Calculated properties

We ran r²SCAN + Kubo-Greenwood on PBEsol geometries on a random distribution of Zn on the W sublattice of tungsten (W) in Im$\bar{3}$m (12.0 per 100 lattice sites, atoms at rest, averaged over directions) (remark: spin-orbit coupling, which is left out, would probably raise it) and found that its residual resistivity ρ$_0$ is 90.1 μΩ-cm and its specific residual resistivity of the defects ρ$_0$/c is 7.5 μΩ cm per % of sites.